At the r2SCAN meta-GGA level, gallium-doped wurtzite Al0.75Sc0.25N (16.7% of cation sites) ((0001) film at +3% biaxial strain, one quasi-random Al28Sc12Ga8N48 cell, single domain) (remark: the same calculation in r2SCAN+rVV10 missed its lab check) shows a d33,f along the film normal of 14.29 pm/V.